First-principles data

C on As's site next to Sn on Ga's site in zinc-blende GaAs in F-43m (charge 0, C3v symmetry) was studied in PBEsol at r2SCAN's lattice, where its average distance between the defect C and its 3 neighbouring Ga atoms in a supercell of 64 lattice sites sampled at a single k-point equals 2.053 angstrom.